formula & space group & method & result & measured \\
\hline
LiCdBSe3 & Cc & r2SCAN+rVV10 & density 4.69 g/cm3; ΔE vs. competing phases 48 meV per atom; atomization energy per atom 3.52 eV atom⁻¹ & - \\
TaNbC2 & P63/mmc & DFT (r2SCAN) & density 11.07 g/cm3; ΔE vs. competing phases 13 meV per atom; atomization energy per atom 8.08 eV atom⁻¹; DOS(E_F) 0.22 per eV per atom & - \\
Ca3WO6 (tricalcium tungstate) & R-3 & r2SCAN+U & density 4.79 g/cm3; ΔE vs. competing phases -58 meV per atom & - \\
Hf3TaC4 & R-3m & DFT (r2SCAN) & density 13.11 g/cm3; ΔE vs. competing phases 10 meV per atom; atomization energy per atom 8.20 eV atom⁻¹; DOS(E_F) 0.20 per eV per atom & - \\
NaSrCl4 & I41/amd & DFT (r2SCAN) & density 2.59 g/cm3; ΔE vs. competing phases 159 meV per atom; atomization energy per atom 3.33 eV atom⁻¹; DOS(E_F) 0.20 per eV per atom & - \\
BiSn4PTe4 & I4/m & DFT (r2SCAN) & density 6.64 g/cm3; ΔE vs. competing phases 55 meV per atom; atomization energy per atom 2.94 eV atom⁻¹; DOS(E_F) 0.07 per eV per atom & - \\
Ba3NiC6 & P6_3/m & DFT (r2SCAN) & density 3.92 g/cm3; ΔE vs. competing phases 41 meV per atom; atomization energy per atom 5.79 eV atom⁻¹ & - \\
Cs2Cd3Te4 & Ibam & r2SCAN+rVV10 & density 5.40 g/cm3; ΔE vs. competing phases -34 meV per atom; atomization energy per atom 2.59 eV atom⁻¹ & Cs2Cd3Te4 (phase not stated): density 5.54 g/cm³ \\
Mg2CdO3 & P-3m1 & DFT (r2SCAN) & density 5.51 g/cm3; ΔE vs. competing phases 56 meV per atom; atomization energy per atom 4.52 eV atom⁻¹ & - \\
BaTa2Si4O14 & Pc & DFT (r2SCAN) & density 4.52 g/cm3; atomization energy per atom 6.76 eV atom⁻¹ & - \\
Zn12GaAl3Sb8Te10 & P2_1 & r2SCAN+rVV10 & density 5.42 g/cm3; ΔE vs. competing phases 14 meV per atom; atomization energy per atom 2.77 eV atom⁻¹ & - \\
Bi6Sb3As & R3m & HSE06+D3 & density 9.25 g/cm3 & - \\
HfZrO & P21/c & DFT (r2SCAN) & density 10.16 g/cm3; ΔE vs. competing phases 23 meV per atom; atomization energy per atom 6.90 eV atom⁻¹; DOS(E_F) 0.28 per eV per atom & - \\
MgZnNi3O8 & R-3m & r2SCAN+U & density 4.78 g/cm3; ΔE vs. competing phases 90 meV per atom & - \\
K2CdSnTe4 & I-4 & DFT (r2SCAN) & density 4.23 g/cm3; atomization energy per atom 2.63 eV atom⁻¹ & - \\
MgZr2N3 & Cmmm & DFT (r2SCAN) & density 5.95 g/cm3; ΔE vs. competing phases 3 meV per atom; atomization energy per atom 6.32 eV atom⁻¹; DOS(E_F) 0.16 per eV per atom & - \\